Calculated properties

A substitutional Rh impurity at the Ga site in wurtzite GaN in P63mc (charge 0, spin 1, about C3v symmetry, nucleus: Ga with 4 N at 1.94 to 1.96 Å, 3.22 Å from the atom with the most spin, mean of 3 alike) was studied in HSE06 (remark: the sign means little, as η is near 1), where its nuclear quadrupole coupling constant (NQCC) of gallium-69 equals 6.20 MHz and its quadrupolar asymmetry parameter ηQ equals 0.97.